Calculated properties

Y2GeCl2 (R-3m), two-dimensional structure, N = 2 layers / SevenNet-0+D3(BJ) (machine-learned potential) / energy of cleavage 0.3 J m-2